Calculated properties

ZrVCuAgGa₄ (Pmm2, orthorhombic) | PBEsol | mean atomic volume: 16 Å³ per atom
Rh4NiSi2 (R-3m), (0001) surface, 13.1 Å film | vdW-DF-C09 (remark: doubtful: it includes the strain energy of another functional's geometry) | E_surf: 2.3 J/m^2